r2SCAN predicts that Na₃Bi(BO₃)(PO₄) in P2₁/m has a mean Bader charge (Na) of 0.89 e, a mean Bader charge (Bi) of 2.00 e, a mean Bader charge (B) of 2.39 e, a mean Bader charge (P) of 3.85 e and a mean Bader charge (O) of -1.56 e.

r2SCAN+rVV10 gives MnAuTe2 in P21/m a states at Fermi level with spin-orbit coupling of 0.29 per eV per atom.

r2SCAN predicts that La₃Cu₂Al₄ in C2/m has a unscreened plasma energy of free electrons of 2.96 eV, a least unscreened plasma energy over polarisations of 2.60 eV, a lowest plasmon of 12.48 eV, a plasmonic quality −ε1/ε2 at 633 nm of 0.19, a sunlight absorbed by an opaque piece of 41 % and a daylight through a 10 nm film of 24 %.

r2SCAN+rVV10 gives Tl₂RuBrCl₅ in Fmm2 a mean electron effective mass of 5.40 electron masses.